{"compound": "amorphous Al2O3 with a surface OH density of 7.2 nm⁻²", "system": "N atom (bonded to 2 N) of intact adsorbed benzotriazole, coverage 0.90 × 10¹⁴ cm⁻²", "method": "r2SCAN+rVV10", "remark": "one small patch, and a learned potential made the glass; the surface is metastable, as it has a lower form", "smallest bond length d(N–N) [Å]": 1.31, "maximum N–N bond length [Å]": 1.32, "z − z(top heavy atom of the adsorbate-free surface) [Å]": -0.3}
{"compound": "bare Cu(111) surface", "system": "N atom (bonded to 2 N, and to Cu of the surface) of intact adsorbed benzotriazole, coverage 1.14 × 10¹⁴ cm⁻²", "method": "r2SCAN+rVV10", "smallest bond length d(N–N) [Å]": 1.32, "maximum N–N bond length [Å]": 1.35, "adsorbate–substrate bond distance d(N–Cu) [Å]": 2.08, "z − z(top heavy atom of the adsorbate-free surface) [Å]": 2.0}
{"compound": "gaseous benzotriazole", "system": "N atom (bonded to 2 N), isolated molecular species", "method": "r2SCAN+rVV10", "smallest bond length d(N–N) [Å]": 1.29, "maximum N–N bond length [Å]": 1.36}